Calculated properties

The etch step (*O)SiF3 + F(g) → *O• + SiF4(g) (F• breaking the last Si-O back bond, from the Si side; once the site has reacted with 2 HF) on α-cristobalite SiO2(101) with 4.9 F per nm² (1.63 nm² cell) was studied in HSE06-D3(BJ)//r²SCAN+rVV10 (remark: this method missed its lab check on barriers; a barrierless path may exist; semilocal DFT tends to lower or remove radicals' barriers), where its energy barrier from the adsorbed state equals 0.40 eV, its energy of the transition state relative to the isolated reactants equals 0.36 eV, its transition-state energy relative to the adsorbed products equals 1.24 eV and its effective barrier including desorption, defined as the largest rise from any state to a later state equals 0.40 eV.

The reaction Ge-H* + Ti(OiPr)4 → Ge-OiPr* + TiH(OiPr)3 (ligand's swap with surface hydrogen) on H-passivated Ge(100)-(2×1), each dimer atom bonded to one H (1.28 nm² supercell) was studied in rev-vdW-DF2//r²SCAN+rVV10 (remark: not checked against measurements; crowded by its periodic images), where its energy barrier measured from the adsorbed state equals 1.25 eV, its apparent activation energy (TS relative to the separated reactants) equals 0.53 eV and its energy barrier of the reverse surface reaction, from adsorbed products equals 0.07 eV.